Calculated properties

We ran DFT-r2SCAN on Ca on V's site in V2AlC (space group P63/mmc) and found that its μ(Ca) is 0 μ_B, its Ω$_{rel}$ is 13.9 Å³, its shortest Ca-C interatomic distance is 2.29 angstrom, its shortest Ca-Al interatomic distance is 2.72 angstrom and its shortest Ca-V interatomic distance is 2.95 angstrom.